Computed values

a collision-limit estimate on r2SCAN-D4//PBE0-D3(BJ) run on the gas-phase reaction TiF4(NMe3) → TiF4 + NMe3 (remark: not checked against measurements) finished: log10 of an upper bound on the high-pressure rate constant in s⁻¹ (200 °C) = 8.3, log10 of an upper bound on the high-pressure rate constant in s⁻¹ (300 °C) = 10.1, log10 of an upper bound on the high-pressure rate constant in s⁻¹ (400 °C) = 11.3